Q: What does transition-state theory on r2SCAN+rVV10 give for bis(ethylcyclopentadienyl)ruthenium adsorbed on a full inhibitor layer of methanesulfonic acid (bound by MeSO3H + NH2* → CH3SO3* + NH3; 3.4 per nm²) on a-Si3N4 surface bearing 4.3 NH2 groups and 4.3 NH groups per nm² (1.16 nm² slab cell, gas phase at 10 Pa) (remark: not checked against measurements; one patch of a glass that a learned potential made; the slab has a lower form; with estimated vibrations)?
A: The log10 θeq of the intact molecule at 250 °C, neglecting reactions is -7.7.

Q: What does transition-state theory on ωB97M-V//r2SCAN+rVV10 give for CF3C2H4SH adsorbed on methylated a-SiO2 slab modeling SiOCH, bearing 2.8 Si-CH3 groups and 1.4 OH groups per nm² (1.45 nm² slab cell, gas phase at 10 Pa) (remark: not checked against measurements; one patch of a glass that a learned potential made; the slab may have a lower form)?
A: The log10 θeq of the intact molecule at 250 °C, neglecting reactions is -7.0.